Calculated properties

We ran r2SCAN meta-GGA on the Lomer edge dislocation in GaSb (space group F-43m) (Burgers vector 1/2⟨110⟩, line along ⟨110⟩, glide plane (001), core structure: 5/7 ring, dipole array with cores 22 Å apart) (remark: not checked against measurements; the cell has little or no gap, so it may not be converged; the crystal between the cell's cores is strongly sheared) and found that its lower end of the bond-angle range at the Ga core is 97 degrees and its maximum bond angle at the Ga core is 133 degrees.

When the Frank partial of vacancy type in BAs (space group F-43m) (Burgers vector 1/3⟨111⟩, line along ⟨110⟩, fault plane (111), lowest core structure found, dipole array with cores 14 Å apart) is calculated with r2SCAN meta-GGA (remark: not checked against measurements), the lower end of the bond-angle range at the As core is 56 degrees, the maximum bond angle at the As core is 144 degrees, the minimum relative change in atomic Voronoi volume at the As core, relative to bulk is -8.7 % and the maximum Voronoi volumetric strain of an atom at the As core, relative to bulk is 26.2 %.

We ran r2SCAN meta-GGA on the extrinsic Frank partial in germanium (space group Fd3̄m) (Burgers vector 1/3⟨111⟩, line along ⟨110⟩, fault plane (111), core structure: 5/7 ring, with every atom fourfold, dipole array with cores 20 Å apart) (remark: not checked against measurements; the cell has little or no gap, so it may not be converged) and found that its min. core bond angle is 87 degrees and its largest bond angle in the core is 132 degrees.

When the 60° perfect dislocation in gallium monophosphide (space group F4̄3m) (Burgers vector 1/2⟨110⟩, line along ⟨110⟩, glide plane (111), core structure: glide set, with a 5/7 ring and a single period, dipole array with cores 19 Å apart) is calculated with r2SCAN meta-GGA (remark: not checked against measurements), the lower end of the bond-angle range at the Ga core is 93 degrees, the maximum bond angle at the Ga core is 143 degrees, the minimum relative change in atomic Voronoi volume at the Ga core, relative to bulk is -6.7 % and the maximum Voronoi volumetric strain of an atom at the Ga core, relative to bulk is 18.7 %.

When the 90° 1/3⟨1-100⟩ partial dislocation on the basal plane in zinc monoxide (space group P6₃mc) (b = 1/3⟨1-100⟩, line direction ⟨11-20⟩, slip plane (0001), lowest-energy core structure found, dislocation dipole array with core separation 15 Å) is calculated with r2SCAN meta-GGA (remark: not checked against measurements; the cell has little or no gap, so it may not be converged), the lower end of the bond-angle range at the Zn core is 92 degrees and the maximum bond angle at the Zn core is 128 degrees.

We ran r2SCAN meta-GGA on the threading screw (c-type) dislocation in InN (space group P63mc) (Burgers vector [0001], line along [0001], core structure: double 6 ring, with its middle columns unbonded, dipole array with cores 21 Å apart) (remark: not checked against measurements; the cell has little or no gap, so it may not be converged) and found that its min. core bond angle is 75 degrees and its largest bond angle in the core is 136 degrees.

We ran r2SCAN meta-GGA on the pure edge threading dislocation with b = 1/3⟨11-20⟩ in aluminium nitride (space group P6₃mc) (Burgers vector 1/3⟨11-20⟩, line along [0001], glide plane (1-100), core structure: open 10 ring, dipole array with cores 18 Å apart) (remark: not checked against measurements; microscopy shows another core structure) and found that its min. core bond angle is 91 degrees and its largest bond angle in the core is 131 degrees.

When the 90° Shockley partial dislocation in carbon (space group Fd3̄m) (Burgers vector 1/6⟨112⟩, line along ⟨110⟩, glide plane (111), core structure: glide set, with the single-period reconstruction, dipole array with cores 12 Å apart) is calculated with r2SCAN meta-GGA (remark: not checked against measurements), the min. core bond angle is 98 degrees, the largest bond angle in the core is 131 degrees, the minimum relative change in atomic Voronoi volume at the dislocation core, relative to bulk is -7.9 % and the maximum Voronoi volumetric strain of an atom in the core, relative to bulk is 11.3 %.

We ran r2SCAN meta-GGA on the perfect 0° (screw) dislocation in elemental silicon (space group Fd3̄m) (b = 1/2⟨110⟩, line direction ⟨110⟩, lowest-energy core found, periodic dislocation dipole, core separation 19 Å) (remark: not checked against measurements) and found that its min. core bond angle is 87 degrees, its largest bond angle in the core is 127 degrees, its minimum relative change in atomic Voronoi volume at the dislocation core, relative to bulk is -4.1 % and its maximum Voronoi volumetric strain of an atom in the core, relative to bulk is 8.1 %.

We ran r2SCAN meta-GGA on the perfect screw dislocation in GaAs (space group F-43m) (Burgers vector 1/2⟨110⟩, line along ⟨110⟩, core structure: glide set, reconstructed with a double period, dipole array with cores 20 Å apart) (remark: not checked against measurements) and found that its min. core bond angle is 91 degrees, its largest bond angle in the core is 127 degrees, its minimum relative change in atomic Voronoi volume at the dislocation core, relative to bulk is -3.6 % and its maximum Voronoi volumetric strain of an atom in the core, relative to bulk is 5.7 %.

We ran r2SCAN meta-GGA on the intrinsic Frank partial in zinc telluride (space group F4̄3m) (Burgers vector b = 1/3⟨111⟩, dislocation line ∥ ⟨110⟩, stacking fault plane (111), most stable core found, periodic dipole array, core–core distance 20 Å) (remark: not checked against measurements) and found that its lower end of the bond-angle range at the Te core is 77 degrees, its maximum bond angle at the Te core is 137 degrees, its minimum relative change in atomic Voronoi volume at the Te core, relative to bulk is -9.8 % and its maximum Voronoi volumetric strain of an atom at the Te core, relative to bulk is 20.2 %.

We ran r2SCAN meta-GGA on the perfect a/2⟨110⟩ edge dislocation with a ⟨110⟩ line on {001} in boron monophosphide (space group F4̄3m) (Burgers vector 1/2⟨110⟩, line along ⟨110⟩, glide plane (001), core structure: 5/7 ring, dipole array with cores 15 Å apart) (remark: not checked against measurements; the crystal between the cell's cores is strongly sheared) and found that its lower end of the bond-angle range at the B core is 94 degrees, its maximum bond angle at the B core is 131 degrees, its minimum relative change in atomic Voronoi volume at the B core, relative to bulk is -13.6 % and its maximum Voronoi volumetric strain of an atom at the B core, relative to bulk is 25.3 %.

When the 60° perfect dislocation in cadmium(II) telluride (space group F4̄3m) (b = 1/2⟨110⟩, ξ ∥ ⟨110⟩, (111) glide plane, most favourable core geometry identified, periodic array of dipoles with cores spaced 22 Å) is calculated with r2SCAN meta-GGA (remark: not checked against measurements), the lower end of the bond-angle range at the Te core is 83 degrees, the maximum bond angle at the Te core is 136 degrees, the minimum relative change in atomic Voronoi volume at the Te core, relative to bulk is -5.6 % and the maximum Voronoi volumetric strain of an atom at the Te core, relative to bulk is 16.9 %.

When the 90° 1/3⟨1-100⟩ partial dislocation on the basal plane in gallium mononitride (space group P6₃mc) (b = 1/3⟨1-100⟩, line direction ⟨11-20⟩, slip plane (0001), lowest-energy core structure found, dislocation dipole array with core separation 15 Å) is calculated with r2SCAN meta-GGA (remark: not checked against measurements), the lower end of the bond-angle range at the N core is 96 degrees, the maximum bond angle at the N core is 127 degrees, the minimum relative change in atomic Voronoi volume at the N core, relative to bulk is -6.5 % and the maximum Voronoi volumetric strain of an atom at the N core, relative to bulk is 10.9 %.

We ran r2SCAN meta-GGA on the perfect a/2⟨110⟩ edge dislocation with a ⟨110⟩ line on {001} in zinc monoselenide (space group F4̄3m) (b = 1/2⟨110⟩, ξ ∥ ⟨110⟩, (001) glide plane, most favourable core geometry identified, periodic array of dipoles with cores spaced 19 Å) (remark: not checked against measurements; the crystal between the cell's cores is strongly sheared) and found that its lower end of the bond-angle range at the Zn core is 82 degrees, its maximum bond angle at the Zn core is 140 degrees, its minimum relative change in atomic Voronoi volume at the Zn core, relative to bulk is -7.8 % and its maximum Voronoi volumetric strain of an atom at the Zn core, relative to bulk is 22.0 %.

When the 90° Shockley partial dislocation in indium monoarsenide (space group F4̄3m) (Burgers vector 1/6⟨112⟩, line along ⟨110⟩, glide plane (111), core structure: glide set, with the double-period reconstruction, dipole array with cores 21 Å apart) is calculated with r2SCAN meta-GGA (remark: not checked against measurements), the lower end of the bond-angle range at the In core is 93 degrees, the maximum bond angle at the In core is 139 degrees, the minimum relative change in atomic Voronoi volume at the In core, relative to bulk is -4.3 % and the maximum Voronoi volumetric strain of an atom at the In core, relative to bulk is 7.2 %.

We ran r2SCAN meta-GGA on the 30° Shockley partial in ZnS (space group F-43m) (Burgers vector 1/6⟨112⟩, line along ⟨110⟩, glide plane (111), core structure: glide set, unreconstructed, dipole array with cores 18 Å apart) (remark: not checked against measurements) and found that its lower end of the bond-angle range at the S core is 86 degrees, its maximum bond angle at the S core is 135 degrees, its minimum relative change in atomic Voronoi volume at the S core, relative to bulk is -2.3 % and its maximum Voronoi volumetric strain of an atom at the S core, relative to bulk is 10.2 %.

When the 90° Shockley partial dislocation in carborundum (space group F4̄3m) (Burgers vector 1/6⟨112⟩, line along ⟨110⟩, glide plane (111), core structure: glide set, with the single-period reconstruction, dipole array with cores 15 Å apart) is calculated with r2SCAN meta-GGA (remark: not checked against measurements), the lower end of the bond-angle range at the Si core is 94 degrees, the maximum bond angle at the Si core is 134 degrees, the minimum relative change in atomic Voronoi volume at the Si core, relative to bulk is -5.6 % and the maximum Voronoi volumetric strain of an atom at the Si core, relative to bulk is 13.0 %.

We ran r2SCAN meta-GGA on the perfect 0° (screw) dislocation in indium monophosphide (space group F4̄3m) (Burgers vector 1/2⟨110⟩, line along ⟨110⟩, core structure: glide set, reconstructed with a double period, dipole array with cores 20 Å apart) (remark: not checked against measurements) and found that its min. core bond angle is 90 degrees, its largest bond angle in the core is 128 degrees, its minimum relative change in atomic Voronoi volume at the dislocation core, relative to bulk is -4.2 % and its maximum Voronoi volumetric strain of an atom in the core, relative to bulk is 11.0 %.